DFT results

Crystal & Space group & Case & Functional & Remark & Result \\
\hline
Ti2W5 & No. 166 & - & EAM (force field) & - & C44 101.2 GPa; Hill-averaged Poisson ratio 0.281 \\
TiTa & P4/nmm & (001) surface, 6.4 Å film & MACE-MPA-0 (machine-learned potential) & - & surface energy per unit area 1.5 J/m2 \\
YNbIr2Sb2 & Pmn21 & - & rVV10 & doubtful: it includes the strain energy of another functional's geometry & ΔE_f -0.7 eV/atom \\
CaPtP & No. 26 & (110) slab, 7.7 Å film & HISS & - & VBM depth below vacuum 3.6 eV \\
Rb2K2BeAs2 & - & thin film exposing the (11-20) face, about 8 Å thick (on the ordered crystal's own axes) & HISS & - & calculated minimum vertical band gap 0.889 eV \\
D019 Ti3In & - & titanium-site sodium (NaTi), 1 in 18 & r²SCAN & - & ΔE_sub 2.0 eV \\
VMo2CrN4 & P3m1 & (11-20) surface, 5.5 Å film & r²SCAN & - & surface energy per unit area 2.7 J/m2 \\
NiRe2O8 & P-3m1 & sheet, 1 layer & PBEsol+DMFT & - & highest long-lived on-site d-electron moment in the paramagnetic (PM) phase 1.818 Bohr magnetons; highest instantaneous on-site magnetic moment of the d electrons 1.880 Bohr magnetons \\
WRhPt & No. 107 & - & GGA-PBEsol & - & C13 216.9 GPa; C33 462.1 GPa; C44 157.8 GPa; Hill-averaged Poisson ratio 0.294; longitudinal sound speed in the polycrystalline material 5.139 km/s; v_t (polycrystal) 2.777 km/s \\
RuPd2Pt6 & No. 71 & - & vdW-DF2 & doubtful & ΔE_f 0.0 eV/atom \\
Cd2HgS3 & No. 36 & - & Stillinger-Weber (force field) & - & modulus of rigidity (Hill average) 35.21 GPa; VRH Young's modulus 89.13 GPa; Hill-averaged Poisson ratio 0.266; longitudinal sound speed in the polycrystalline material 4.366 km/s; v_t (polycrystal) 2.466 km/s; Debye temperature derived from elastic moduli 279.5 K \\
CaTlTeI & R3m & sheet, 1 layer & HSE & doubtful & CBM depth below vacuum 3.4 eV \\
ordered Ga0.5Al0.5Cl2 & No. 14 & chlorine-site sulfur (SCl) (site 2 of 4), 1 in 16 & SevenNet-0 (machine-learned potential) & doubtful: it includes the strain energy of another functional's geometry & ΔE_sub 1.9 eV \\
Pb5STe4 & Immm & - & GGA-PBEsol & doubtful & m_e* 0.14 mₑ \\
CuAsSe & No. 62 & neutral missing copper atom (VCu), 24-atom cell, from the pure elements & PET-OMat-S (machine-learned potential) & - & E_form 0.3 eV \\
Sc2GeSe & No. 166 & (10-10) slab, 4.4 Å film & HSE & - & electron work function 3.5 eV \\
L12 NbIr3 & - & niobium-site lithium (LiNb), 1 in 8 & GGA-PBEsol & - & average DOS within approximately ±0.4 eV of the Fermi level 0.570 states/eV per atom \\
CaPb2Te3 & No. 164 & neutral helium interstitial defect (He_i), 24-atom cell, from the pure elements & r²SCAN & - & E_form 0.7 eV \\
PbSnSSe & Cm & - & PET-OMat-S (machine-learned potential) & without LO-TO splitting & highest optical phonon frequency at Γ 237 cm⁻¹ \\
Ni3AgSn2Bi & No. 8 & (010) slab, 6.3 Å film & r²SCAN+rVV10 & - & electron work function 4.5 eV \\
Zr3Co2Sn3 & No. 189 & - & GGA-PBEsol & - & average DOS within approximately ±0.4 eV of the Fermi level 0.668 states/eV per atom \\
Na2AuCoO4 & No. 38 & oxygen-site nitrogen (NO) (5-fold site), 1 in 16 & r²SCAN+rVV10 & not the ground state & net spin magnetic moment per cell 9 Bohr magnetons; maximum spin magnetic moment on a single atom 1.932 Bohr magnetons \\
Sr2CuO2Br & No. 166 & (11-20) slab, 6.0 Å film & GGA-PBEsol & - & surface energy per unit area 0.7 J/m2 \\
Co2B & I4/mcm & Si substituting for Co, 6.25% Si & r²SCAN & - & average DOS within approximately ±0.4 eV of the Fermi level 0.643 states/eV per atom; spin polarisation of the electronic states near the Fermi level -56.48 %; net spin magnetic moment per cell 16.91 Bohr magnetons; maximum spin magnetic moment on a single atom 1.519 Bohr magnetons \\